Calculated properties

With LAK on r2SCAN geometries, we obtain for a Ga atom (bonded to 5 O; to 4 O without the defect; 3.85 Å from the defect) at interstitial H (charge -1; as a hydroxyl; nearest metals In at 2.4 Å, Zn at 2.5 Å, In at 2.5 Å, In at 2.8 Å and In at 2.9 Å) in a-InGaZnO (In:Ga:Zn = 4:1:1) (remark: such values missed their lab check; a learned potential made the glass; metals trap two of the electrons, and in HSE06 such forms are almost never as stable as charge +1; includes a lasting rearrangement of the glass; the sign means little, as η is near 1) a ⁷¹Ga quadrupolar coupling constant C_Q of 7.4 MHz. With transition-state theory on ωB97M-V//r2SCAN+rVV10, we obtain for the ligand transfer F* + AlCl(CH3)2 → Cl* + AlF(CH3)2, which hands Cl to a top Ga atom (originally bonded to 3 F and 2 O; already with 1 Cl in place of as many F) on fluorinated β-Ga2O3(010), with 11.6 F per nm² (1.37 nm² cell) (remark: r2SCAN+rVV10 missed its lab check on barriers; a higher saddle may lie on the way; the products lie above the transition state; the surface is metastable, as it has a lower form) a log10(k/s⁻¹) from the adsorbed state at 150 °C of 7.8, a log10(k/s⁻¹) from the adsorbed state at 250 °C of 8.7 and a log10(k/s⁻¹) from the adsorbed state at 350 °C of 9.3. Calculations on the reaction P-O + H2O → P-OH + H-O of one molecule with one P-O bond in P-doped silica glass (PSG, atomic P/Si = 1/8, Si32P4O74 supercell) (one typical scissile bond of 1.54 Å, first coordination shell of the attacked P: 4 O, of the leaving O: 1 P and 1 Si subtending 157°) with r2SCAN+rVV10 (remark: not checked against measurements; the glass is a bond-switching model; other bonds change too) yield an energy of the pre-reaction complex relative to the gas-phase molecule and the bare glass of 0.22 eV. Calculations on tricarbonyl(trimethylenemethane)ruthenium adsorbed on a full inhibitor layer of trimethoxy(propyl)silane (bound by Si(nPr)(OMe)3 → SiC5H13O2* + CH2O* + ½ H2; 2.0 per nm²), less one molecule per cell, on pristine W(110) (1.48 nm² surface unit cell) with transition-state theory on optB88-vdW//r2SCAN+rVV10 (remark: not checked against measurements; the adsorbed molecule has taken so much charge that it has all but reacted; the reference layer relaxed to a lower form; with estimated vibrations) yield an Arrhenius activation energy for molecular desorption (250 °C) of 4.09 eV, a decadic logarithm of the molecular desorption rate constant in s⁻¹ at 150 °C of -28.4, a decadic logarithm of the molecular desorption rate constant in s⁻¹ at 250 °C of -19.1 and a decadic logarithm of the molecular desorption rate constant in s⁻¹ at 350 °C of -12.8.